Li$_2$ScInO$_4$ in #10 by r2SCAN shifted to the HSE06 gap → onset of direct absorption at 1 per μm 5.23 eV, theoretical onset above band gap 0.20 eV, onset of direct absorption at 10 per μm 5.81 eV, direct absorption at 589 nm 0.00 per μm, efficiency of an ideal solar cell 0.5 μm thick by direct absorption 0.0 %
LiMnTiF$_6$ in #150 by r2SCAN+U shifted to the HSE06 gap → onset of direct absorption at 1 per μm 3.45 eV, theoretical onset above band gap 0.08 eV, onset of direct absorption at 10 per μm 5.85 eV, direct absorption at 589 nm 0.00 per μm, efficiency of an ideal solar cell 0.5 μm thick by direct absorption 0.4 %
BaNdReN$_4$ in #11 by r2SCAN shifted to the HSE06 gap (remark: 4f levels left out) → onset of direct absorption at 1 per μm 3.40 eV, theoretical onset above band gap 0.25 eV, onset of direct absorption at 10 per μm 3.90 eV, direct absorption at 589 nm 0.00 per μm, efficiency of an ideal solar cell 0.5 μm thick by direct absorption 1.8 %
K$_2$Pt(OH)$_6$ in #147 by r2SCAN+rVV10 shifted to the HSE06 gap → onset of direct absorption at 1 per μm 4.88 eV, theoretical onset above band gap 0.34 eV, onset of direct absorption at 10 per μm 5.06 eV, direct absorption at 589 nm 0.00 per μm, efficiency of an ideal solar cell 0.5 μm thick by direct absorption 0.0 %
SrCoO2Br in Cmcm by r2SCAN+U shifted to the HSE06 gap → onset of direct absorption at 1 per μm 3.53 eV, theoretical onset above band gap 0.00 eV, onset of direct absorption at 10 per μm 4.79 eV, direct absorption at 589 nm 0.00 per μm, efficiency of an ideal solar cell 0.5 μm thick by direct absorption 1.1 %
GdV(PO$_4$)$_2$ in #5 by r2SCAN+U shifted to the HSE06 gap → onset of direct absorption at 1 per μm 4.99 eV, theoretical onset above band gap 1.52 eV, onset of direct absorption at 10 per μm 5.51 eV, direct absorption at 589 nm 0.00 per μm, efficiency of an ideal solar cell 0.5 μm thick by direct absorption 0.2 %
LiP$_4$N$_7$ in #15 by r2SCAN shifted to the HSE06 gap → onset of direct absorption at 1 per μm 5.80 eV, theoretical onset above band gap 0.59 eV, onset of direct absorption at 10 per μm 6.40 eV, direct absorption at 589 nm 0.00 per μm, efficiency of an ideal solar cell 0.5 μm thick by direct absorption 0.0 %
Hf(O$_2$)(SO$_4$) in #62 by r2SCAN shifted to the HSE06 gap → onset of direct absorption at 1 per μm 6.28 eV, theoretical onset above band gap 1.34 eV, onset of direct absorption at 10 per μm 7.36 eV, direct absorption at 589 nm 0.00 per μm, efficiency of an ideal solar cell 0.5 μm thick by direct absorption 0.0 %
Cd2Cl3F in C2/m by r2SCAN+rVV10 shifted to the HSE06 gap → onset of direct absorption at 1 per μm 5.14 eV, theoretical onset above band gap 0.23 eV, onset of direct absorption at 10 per μm 5.99 eV, direct absorption at 589 nm 0.00 per μm, efficiency of an ideal solar cell 0.5 μm thick by direct absorption 0.0 %
RbNbOBr$_2$Cl$_2$ in #5 by r2SCAN+rVV10 shifted to the HSE06 gap → onset of direct absorption at 1 per μm 3.42 eV, theoretical onset above band gap 0.39 eV, onset of direct absorption at 10 per μm 3.53 eV, direct absorption at 589 nm 0.00 per μm, efficiency of an ideal solar cell 0.5 μm thick by direct absorption 1.6 %
C$_{12}$H$_{24}$MnN$_{10}$O$_{10}$ in #2 by r2SCAN+rVV10 shifted to the HSE06 gap → onset of direct absorption at 1 per μm 5.48 eV, theoretical onset above band gap 1.66 eV, onset of direct absorption at 10 per μm 5.51 eV, direct absorption at 589 nm 0.00 per μm, efficiency of an ideal solar cell 0.5 μm thick by direct absorption 0.0 %
C$_5$H$_{16}$ClN$_2$O$_4$PPd in #2 by r2SCAN+rVV10 shifted to the HSE06 gap → onset of direct absorption at 1 per μm 4.91 eV, theoretical onset above band gap 0.90 eV, onset of direct absorption at 10 per μm 5.98 eV, direct absorption at 589 nm 0.00 per μm, efficiency of an ideal solar cell 0.5 μm thick by direct absorption 0.0 %
C18H24CuN2O12 in P-1 by r2SCAN+rVV10 shifted to the HSE06 gap → onset of direct absorption at 1 per μm 3.71 eV, theoretical onset above band gap 0.62 eV, onset of direct absorption at 10 per μm 4.04 eV, direct absorption at 589 nm 0.00 per μm, efficiency of an ideal solar cell 0.5 μm thick by direct absorption 0.7 %
FrCuCl$_2$ in #63 by r2SCAN+rVV10 shifted to the HSE06 gap → onset of direct absorption at 1 per μm 3.74 eV, theoretical onset above band gap 0.14 eV, onset of direct absorption at 10 per μm 5.20 eV, direct absorption at 589 nm 0.00 per μm, efficiency of an ideal solar cell 0.5 μm thick by direct absorption 0.5 %
Cs$_4$MoF$_7$ in #12 by r2SCAN+U shifted to the HSE06 gap → onset of direct absorption at 1 per μm 5.03 eV, theoretical onset above band gap 1.11 eV, onset of direct absorption at 10 per μm 5.08 eV, direct absorption at 589 nm 0.00 per μm, efficiency of an ideal solar cell 0.5 μm thick by direct absorption 0.0 %
CeBr3 in P63/m by r2SCAN+U shifted to the HSE06 gap → onset of direct absorption at 1 per μm 4.38 eV, theoretical onset above band gap 0.05 eV, onset of direct absorption at 10 per μm 5.81 eV, direct absorption at 589 nm 0.00 per μm, efficiency of an ideal solar cell 0.5 μm thick by direct absorption 0.0 %
AsOF in #33 by r2SCAN+rVV10 shifted to the HSE06 gap → onset of direct absorption at 1 per μm 5.74 eV, theoretical onset above band gap 0.31 eV, onset of direct absorption at 10 per μm 5.89 eV, direct absorption at 589 nm 0.00 per μm, efficiency of an ideal solar cell 0.5 μm thick by direct absorption 0.0 %
LiPO$_3$ in #14 by r2SCAN shifted to the HSE06 gap → onset of direct absorption at 1 per μm 8.44 eV, theoretical onset above band gap 0.80 eV, onset of direct absorption at 10 per μm 9.39 eV, direct absorption at 589 nm 0.00 per μm, efficiency of an ideal solar cell 0.5 μm thick by direct absorption 0.0 %
GaNb$_3$O$_9$ in #26 by r2SCAN shifted to the HSE06 gap → onset of direct absorption at 1 per μm 4.29 eV, theoretical onset above band gap 0.24 eV, onset of direct absorption at 10 per μm 4.62 eV, direct absorption at 589 nm 0.00 per μm, efficiency of an ideal solar cell 0.5 μm thick by direct absorption 0.0 %
Sr$_2$CrNbO$_6$ in #12 by r2SCAN+U shifted to the HSE06 gap → onset of direct absorption at 1 per μm 4.35 eV, theoretical onset above band gap 0.95 eV, onset of direct absorption at 10 per μm 4.46 eV, direct absorption at 589 nm 0.00 per μm, efficiency of an ideal solar cell 0.5 μm thick by direct absorption 0.0 %
PbBiO(PO$_4$) in #2 by r2SCAN shifted to the HSE06 gap+SOC → onset of direct absorption at 1 per μm 4.44 eV, theoretical onset above band gap 0.08 eV, onset of direct absorption at 10 per μm 4.62 eV, direct absorption at 589 nm 0.00 per μm, efficiency of an ideal solar cell 0.5 μm thick by direct absorption 0.0 %
K$_2$AgMgBr$_5$ in #36 by r2SCAN+rVV10 shifted to the HSE06 gap → onset of direct absorption at 1 per μm 4.30 eV, theoretical onset above band gap 0.16 eV, onset of direct absorption at 10 per μm 5.67 eV, direct absorption at 589 nm 0.00 per μm, efficiency of an ideal solar cell 0.5 μm thick by direct absorption 0.0 %
C$_6$H$_{16}$Br$_2$GeP$_2$ in #15 by r2SCAN+rVV10 shifted to the HSE06 gap → onset of direct absorption at 1 per μm 4.33 eV, theoretical onset above band gap 0.02 eV, onset of direct absorption at 10 per μm 4.43 eV, direct absorption at 589 nm 0.00 per μm, efficiency of an ideal solar cell 0.5 μm thick by direct absorption 0.0 %
39H-SiC by r2SCAN shifted to the HSE06 gap → onset of direct absorption at 1 per μm 4.65 eV, theoretical onset above band gap 1.85 eV, onset of direct absorption at 10 per μm 5.43 eV, direct absorption at 589 nm 0.00 per μm, efficiency of an ideal solar cell 0.5 μm thick by direct absorption 0.0 %